{"formula": "orthorhombic Sc5Pd6Ag", "sg": "Immm, orthorhombic", "xc": "DFT-r2SCAN", "dNN(Sc–Pd) [angstrom]": 2.75, "dNN(Pd–Ag) [angstrom]": 2.94}
{"formula": "RbPbMoO5", "sg": "C2/c", "xc": "DFT-r2SCAN", "dNN(Mo–O) [angstrom]": 1.77, "dNN(Pb–O) [angstrom]": 2.11, "dNN(Rb–O) [angstrom]": 2.84}